Computed values

When Hf3Zr2C2N3 in No. 12 is calculated with HSE03, the density of states within about 0.4 eV of the Fermi energy is 0.196 states/eV per atom.

We ran DFT-PBEsol on a neutral O vacancy (4-fold site) in RbGaHf2O6 in P4/mmm (30-atom cell, from the pure elements) and found that its formation energy E_f is 1.94 eV.